Crystal	Case	Theory	O 1s BE (vs. E_vac of the adsorbate-free surface, one-point calibration to experiment) [eV]
pristine p(2×2)-reconstructed Si(100) with buckled dimers	O atom (bonded to C, and to Si of the surface) of intact adsorbed CO2, θ = 0.85 nm⁻²	r2SCAN ΔSCF on r2SCAN+rVV10 geometries	536.51